First-principles data

According to DD-PBE0, oxygen vacancy, low-density amorphous InGaZnO4, 5.24 g/cc (32 sampled electron trap sites, EF at the CBM) (remark: a learned potential made the glass; not checked against measurements) has a share of sites whose stable charge is +2 of 6 %.